Task: estimate the ωB97X-D3(BJ) result for the gas-phase oxidative addition Rh(EtCp) + HBr → RhH(EtCp)Br.
Answer: Hirshfeld charge on Rh in the product 0.28 e